Calculated properties

Task: estimate the r2SCAN on r2SCAN+rVV10 geometries result for one CH4 molecule in amorphous SiO2 with one OH group to six Si (modelled as Si36O75H6) (at one cell's lowest site, centred 3.34 Å from the nearest atom of the undisturbed glass, closest contact H to H 2.57 Å) (remark: not checked against measurements; the glass is a bond-switching model).
Answer: solution energy (from the free gas, negative if bound) -0.12 eV

Q: What does optB86b-vdW on r2SCAN geometries give for Al on the N site in N₆Ta₅ (P6₃/mcm, No. 193) (remark: not checked against measurements)?
A: The solution energy (against bulk Al and N2) is 2.88 eV.

Task: estimate the HSE06 on r2SCAN geometries result for one Pb interstitial in FSG (SiOF) with 7% F (q = 0, average of the lowest-energy sites of the cells) (remark: not checked against measurements; the glass is a bond-switching model).
Answer: solution energy (against a free Pb atom) 0.12 eV

Q: What does PBEsol on r2SCAN geometries give for Ru on the B site in titanium diboride (P6/mmm, No. 191) (remark: not checked against measurements; may not be converged with the cell's size)?
A: The solution energy (against bulk Ru and bulk B) is 7.57 eV.

Q: What does r2SCAN meta-GGA give for B trapped at a vacancy of Ni in NiAl (Pm-3m) (B next to 8 Al and 6 Ni, including the vacancy's formation, B taken from α-rhombohedral B, removed Ni referred to the pure element) (remark: not checked against measurements)?
A: The solution energy (without zero-point energy) is 2.73 eV.

Q: What does r2SCAN on r2SCAN+rVV10 geometries give for one H2 molecule in low-density amorphous SiO₂ (lowest-energy interstitial site of one cell, centre 2.75 Å from the nearest pristine host atom, shortest contact with the host H···O 2.54 Å) (remark: not checked against measurements; the glass is a bond-switching model)?
A: The solution energy (from the free gas, negative if bound) is 0.00 eV.

Task: estimate the r2SCAN on r2SCAN+rVV10 geometries result for one He atom in non-crystalline Al₂SiO₅ (lowest-energy interstitial site of one cell, centre 2.62 Å from the nearest pristine host atom, shortest contact with the host He···O 2.64 Å) (remark: not checked against measurements; a learned potential made the glass).
Answer: solution energy (from the free gas, negative if bound) 0.07 eV

Q: What does RPBE on r2SCAN geometries give for Pt on Hf's site in HfN (Fm-3m) (rich limits set by the pure elements or spontaneous vacancies, ignoring other compounds) (remark: not checked against measurements)?
A: The solution energy (Hf-rich, Pt from bulk Pt) is 4.00 eV and the solution energy (N-rich, Pt from bulk Pt) is 3.23 eV.

Q: What does rev-vdW-DF2 on r2SCAN+rVV10 geometries give for one NH3 molecule in BPSG (Si₂₈B₆P₄O₇₅ model, Si:B:P = 14:3:2) (lowest-energy interstitial site of one cell, centre 2.27 Å from the nearest pristine host atom, shortest contact with the host N···B 1.67 Å) (remark: not checked against measurements; the glass is a bond-switching model)?
A: The solution energy (from the free gas, negative if bound) is -0.93 eV.

Q: What does RPBE on r2SCAN geometries give for Mn on the N site in tungsten mononitride (Pm3̄m, No. 221) (remark: not checked against measurements)?
A: The solution energy (against bulk Mn and N2) is 1.33 eV.

Task: estimate the PBEsol on r2SCAN geometries result for an Cu atom inserted into amorphous TeO₂ (q = 0, average of the lowest-energy sites of the cells) (remark: not checked against measurements; a learned potential made the glass).
Answer: solution energy (against bulk Cu) 1.06 eV and solution energy (against a free Cu atom) -3.01 eV

Q: What does r2SCAN meta-GGA give for an Ni atom inserted into amorphous Si₃N₄ (q = 0, average of the lowest-energy sites of the cells) (remark: not checked against measurements; a learned potential made the glass; the guest binds to a flaw of the glass in some cells)?
A: The solution energy (against bulk Ni) is 0.99 eV and the solution energy (against a free Ni atom) is -3.60 eV.